Computed values

| Formula | Symmetry | Case | Functional | Remark | Formation energy per atom [eV per atom] | measured |
|---|---|---|---|---|---|---|
| ReSSe | - | free-standing 2D crystal | MACE-MPA-0 (machine-learned potential) | - | -0.3 | - |
| rhombohedral Al<sub>3</sub>Ga<sub>4</sub>Sb<sub>7</sub> | R3m, rhombohedral | - | PBEsol | - | -0.1 | - |
| hexagonal B<sub>3</sub>N<sub>2</sub>Sb | P-6m2, hexagonal | - | LDA | - | 1.3 | - |
| hexagonal Cu<sub>5</sub>Li | P6/mmm, hexagonal | - | PBE | - | 0.0 | - |
| orthorhombic Gd<sub>7</sub>Li<sub>4</sub>Si<sub>10</sub>Zn<sub>4</sub> | Cmmm, orthorhombic | - | PBE+U | - | -0.5 | - |
| orthorhombic ordered InP<sub>0.25</sub>Sb<sub>0.75</sub> | Pmm2, orthorhombic | - | r2SCAN | - | -0.2 | - |
| tetragonal O<sub>4</sub>SiZn<sub>2</sub> | I4/mmm, tetragonal | - | MACE-MPA-0 (machine-learned potential) | - | -1.7 | O4SiZn2 (R-3): formation enthalpy = -1644 kJ/mol |
| AgVTe2 | R-3m | - | LDA | not the ground state; doubtful: it includes the strain energy of another functional's geometry | 0.0 | - |
| rhombohedral AlO<sub>6</sub>Sc<sub>3</sub> | R3, rhombohedral | - | PBE | doubtful: it includes the strain energy of another functional's geometry | -3.4 | - |
| orthorhombic NbO<sub>4</sub>P | Cmcm, orthorhombic | - | PBE | - | -2.2 | - |
| monoclinic Al<sub>2</sub>GaP<sub>3</sub> | Cm, monoclinic | - | PBE+D3(BJ) | doubtful: it includes the strain energy of another functional's geometry | -0.5 | - |
| monoclinic CuNiRh<sub>2</sub> | Cm, monoclinic | - | PET-OMat-S (machine-learned potential) | - | 0.1 | - |
| rhombohedral CGaGeNb | R3m, rhombohedral | - | PBE | - | 0.3 | - |
| tetragonal Ag<sub>2</sub>CaO<sub>2</sub> | I4<sub>1</sub>/amd, tetragonal | - | r2SCAN | - | -1.3 | - |
| trigonal ordered GaSe<sub>0.25</sub>S<sub>0.75</sub> | P3m1, trigonal | - | PBEsol+D3(BJ) | doubtful: it includes the strain energy of another functional's geometry | -0.7 | - |
| SnCdTeSe | C2 | - | PET-OMAD-S (machine-learned potential) | - | -0.3 | - |